{"compound": "MgZn2BeO4", "space_group": "Pmn21", "method": "r2SCAN meta-GGA", "modulus of rigidity [GPa]": 61, "modulus of elasticity in tension [GPa]": 163}
{"compound": "Cu3MgFe2O8", "space_group": "C2/m", "method": "r2SCAN+U", "modulus of rigidity [GPa]": 24, "modulus of elasticity in tension [GPa]": 64}
{"compound": "TiMnSn4", "space_group": "P6222", "method": "r2SCAN meta-GGA", "modulus of rigidity [GPa]": 34, "modulus of elasticity in tension [GPa]": 88}
{"compound": "NdMoBO6", "space_group": "P21/c", "method": "r2SCAN+D4", "modulus of rigidity [GPa]": 41, "modulus of elasticity in tension [GPa]": 108}